First-principles data

* 4H-SiC(11-20), clean before adsorbing 7.5 F nm⁻², 1.07 nm² cell: rev-vdW-DF2//r2SCAN+rVV10 (remark: r2SCAN+rVV10 missed its lab check on level shifts) vacuum level shift relative to the unmodified surface, referenced to the electrostatic potential deep in the slab 1.18 eV
* rearranged bare monoclinic ZrO2(001) after adsorption of 2.8 HF/nm², 1.07 nm² cell: r2SCAN+rVV10 (remark: a rebuilt layer, which a real surface needn't reach) vacuum level shift relative to the unmodified surface, referenced to the electrostatic potential deep in the slab -0.37 eV
* β-Si3N4(10-10) terminated with 4.5 NH2 and 4.5 NH per nm², at an adsorbed HCl coverage of 0.8 per nm², 1.32 nm² cell: rev-vdW-DF2//r2SCAN+rVV10 vacuum level shift relative to the unmodified surface, referenced to the electrostatic potential deep in the slab 0.40 eV
* SrO-terminated tetragonal SrTiO3 (001), originally clean, after adsorbing 2.5 HBr per square nanometre, 1.21 nm² cell: rev-vdW-DF2//r2SCAN+rVV10 vacuum level shift relative to the unmodified surface, referenced to the electrostatic potential deep in the slab 2.93 eV
* Si(110), with one H on each top Si atom, after replacing 9.6 H per nm² by I, 1.25 nm² cell: rev-vdW-DF2//r2SCAN+rVV10 (remark: a rebuilt layer, which a real surface needn't reach; r2SCAN+rVV10 missed its lab check on level shifts) vacuum level shift relative to the unmodified surface, referenced to the electrostatic potential deep in the slab 0.55 eV
* Si0.5Ge0.5(100)-(2×1), with one Cl on each dimer atom, after adsorbing 6.5 O per nm², 1.23 nm² cell: HSE06//r2SCAN+rVV10 (remark: a rebuilt layer, which a real surface needn't reach; one random arrangement of the alloy; r2SCAN+rVV10 missed its lab check on level shifts) vacuum level shift relative to the unmodified surface, referenced to the electrostatic potential deep in the slab -0.63 eV
* hydroxylated MgO(111), with 13.1 bridging OH per nm², after replacing 3.3 OH per nm² by Br, 0.92 nm² cell: rev-vdW-DF2//r2SCAN+rVV10 vacuum level shift relative to the unmodified surface, referenced to the electrostatic potential deep in the slab 2.82 eV
* Ge(110):H (one H atop each top-layer Ge atom) at an added H coverage of 4.4 per nm², 1.36 nm² cell: r2SCAN+rVV10 (remark: a rebuilt layer, which a real surface needn't reach; this method missed its lab check on level shifts) vacuum level shift relative to the unmodified surface, referenced to the electrostatic potential deep in the slab 0.02 eV
* La2O3(0001) (hexagonal), starting from the bare surface, with 7.5 O per square nanometre exchanged for 2 F apiece, 1.20 nm² cell: r2SCAN+rVV10 (remark: a rebuilt layer, which a real surface needn't reach) vacuum level shift relative to the unmodified surface, referenced to the electrostatic potential deep in the slab -0.22 eV
* initially bare GaAs(110), after adsorbing 4.4 H per nm², 1.35 nm² cell: rev-vdW-DF2//r2SCAN+rVV10 (remark: r2SCAN+rVV10 missed its lab check on level shifts) vacuum level shift relative to the unmodified surface, referenced to the electrostatic potential deep in the slab -0.11 eV
* fluorinated anatase TiO2 (001) surface bearing 4.7 terminal F/nm², after 0.8 O/nm² were each substituted by 2 F, 1.28 nm² cell: r2SCAN+rVV10 (remark: a rebuilt layer, which a real surface needn't reach) vacuum level shift relative to the unmodified surface, referenced to the electrostatic potential deep in the slab 0.06 eV
* InP (110) surface, bare before adsorption, with 16.3 × 10¹⁴ Br atoms/cm² adsorbed, 1.47 nm² cell: RPBE//r2SCAN+rVV10 (remark: a lower structure may exist; a rebuilt layer, which a real surface needn't reach; r2SCAN+rVV10 missed its lab check on level shifts) vacuum level shift relative to the unmodified surface, referenced to the electrostatic potential deep in the slab 1.38 eV
* OH/H-terminated GaN(10-10) (OH on every top Ga, H on every top N) with 8.1 HCl nm⁻² adsorbed, 0.99 nm² cell: r2SCAN+rVV10 (remark: a rebuilt layer, which a real surface needn't reach) vacuum level shift relative to the unmodified surface, referenced to the electrostatic potential deep in the slab 1.78 eV
* fluorinated rutile GeO2(110) surface (5.6 terminal and 5.6 bridging F per nm²) after adsorption of 3.7 HF per nm², 1.07 nm² cell: HSE06//r2SCAN+rVV10 (remark: a rebuilt layer, which a real surface needn't reach; sensitive to the slab's thickness) vacuum level shift relative to the unmodified surface, referenced to the electrostatic potential deep in the slab -0.33 eV